DFT results

r2SCAN+rVV10 predicts that the reaction Zr* + 4 F* + 2 HCl(g) → Zr vacancy + ZrF2Cl2(g) + 2 HF(g) at a top Zr atom (originally bonded to already come out onto the surface, 6.4 Å from its site, and has 6 F) on fluorinated monoclinic ZrO2(-111), with 18.0 F per nm² (in a rebuilt form of the surface, 1.33 nm² cell) (remark: this method missed its lab check on which materials etch; the surface has many rebuilt forms, and lower ones may exist; the surface is metastable, as it has a lower form) has an overall reaction energy, normalized per atom removed of 2.92 eV.
transition-state theory on HSE06-D3(BJ)//r2SCAN+rVV10 predicts that the reaction O-H* + MoO2Cl2 → O-MoO2Cl* + HCl at a full inhibitor layer of (dimethylamino)trimethylsilane (bound by SiMe3(NMe2) + H* → SiC3H9* + C2H7N; 2.0 per nm²) on OH- and NH-terminated β-Si3N4(0001) (6.0 OH/nm², 6.0 NH/nm²) (1.50 nm² periodic slab, gas held at 10 Pa) (remark: not checked against measurements; from a constrained structure, not a true saddle; the slab has a lower form; with estimated vibrations) has an Arrhenius activation energy referenced to the adsorbed state at 400 °C of 1.13 eV, a log10 of the first-order rate constant for reaction of the adsorbed species, in s⁻¹, at 400 °C of 3.9 and a log10 of the reaction probability per surface collision at 400 °C of -9.9.
CCSD(T)//PBE0-D3(BJ) predicts that the gas-phase reaction SiF2(OH)2 → SiF(OH)2 + F has a BDE_298 of 688.3 kJ/mol.
r2SCAN+rVV10 gives layered hexagonal phase of GaN with an yttrium cation fraction of 8.33%, constrained to stay flat (epitaxially strained to the (0001) plane of the wurtzite phase at +3% biaxial strain, single Ga44Y4N48 SQS) (remark: not checked against measurements) a ΔE relative to the wurtzite film of 373.5 meV per formula unit.
r2SCAN+rVV10//rev-vdW-DF2 gives the decomposition of surface-bound CH3CHCH2 to surface-bound CH2CHCH2 and hydrogen adatom on Ir(211) (remark: the same calculation in rev-vdW-DF2 missed its lab check) a forward barrier Ea,fwd, referenced to the adsorbed reactant of 0.08 eV and a transition-state energy referenced to the vapor-phase reactant of -2.20 eV.
r²SCAN predicts that N_O in amorphous In-Ga oxide (In:Ga = 1:5) (site: O, original bonds: O–Ga 1.87 Å, O–Ga 1.94 Å, O–In 2.16 Å) (remark: a learned potential made the glass; not checked against measurements, and a related check on crystals missed; a single hole may be bound too weakly; one site in one model) has an Ec − ε(0/-1) of 1.28 eV and an acceptor ionization energy (0/-1) of 0.76 eV.
r2SCAN-D4/SMD//B3LYP-D4 with no outer waters predicts that the aqueous conversion of [Ta(C4H2O4)(OH)3(H2O)] (octahedral, singlet, ligand bound by 2 carboxyl O) to [Ta(C4H2O4)(OH)3(H2O)2] (octahedral, singlet, ligand bound by 1 carboxyl O) (balanced by liquid water; ligand, in any protonation state: maleate) (remark: not checked against measurements) has a standard free energy change ΔG° at 25 °C of 11.5 kJ/mol.
r2SCAN+rVV10//rev-vdW-DF2 gives the reaction Rh(C2H4)2(acac)* → Rh(CH3C(O)CHC(CH2)O)(C2H4)2* + H* on Rh(111) precovered with 23.5 B per nm² (1.57 nm² cell, acac: acetylacetonate) (remark: the same calculation in rev-vdW-DF2 missed its lab check on clean surfaces' barriers; the surface itself rearranges; the layer rearranges into a lower form than its reference; the layer has a lower arrangement that the search missed; the search may have missed a lower arrangement of the layer; the slab's lower magnetic state isn't used) a reverse activation barrier from the separately adsorbed products of 3.59 eV.
rev-vdW-DF2//r2SCAN+rVV10 gives the reaction Hf* + 4 Cl* + DME(g) → Hf vacancy + HfCl4(DME)(g) (DME = 1,2-dimethoxyethane) at a top Hf atom (originally bonded to 4 O and 3 Cl) on chlorine-terminated m-HfO2(-111) with a Cl surface density of 9.2 nm⁻² (surface area of 1.31 nm² per cell) (remark: not checked against measurements; includes the strain of a crowded layer; may include a rearrangement of the surface) an overall reaction energy, normalized per atom removed of -0.37 eV.
r2SCAN+rVV10 gives a surface Al atom (bonded to 2 O, and to 2 F of the adsorbate; 0.9 Å above the adsorbate-free surface's top heavy atom) beside the adsorbed product of the step MoF6 → MoF5* + F* on clean (0001) face of Al2O3 in the alpha phase (adsorbate coverage of 0.73 per nm²) (remark: the product may have lower forms) a minimum Al–O bond length of 1.75 angstrom, a largest bond length d(Al–O) of 1.76 angstrom, a shortest Al(surface)–F(adsorbate) bond length of 1.67 angstrom and a longest Al–F(ads) bond length of 1.89 angstrom.
r2SCAN+rVV10 predicts that the etch step *RuOF2 + *F → RuOF3(g) (the Ru is an adatom, and takes F from the terrace) on Ru(0001) with 8.9×10¹⁴ cm⁻² F adsorbed on the terrace (surface area of 1.01 nm² per cell) (remark: the open-shell product is less sure) has a zero-point energy correction to the reaction energy, products separated of -0.03 eV.
rev-vdW-DF2 predicts that the reaction TiCl3* → TiCl2* + Cl* on Al-terminated γ-TiAl(110) has a breaking Ti-Cl bond distance at the TS of 3.30 angstrom, an imaginary frequency of the transition state (magnitude, rigid slab) of 69 cm⁻¹, a Bader charge on the adsorbate in the transition state (net) of -1.33 e and a ZPE(TS) − ZPE(reactant state) of -0.01 eV.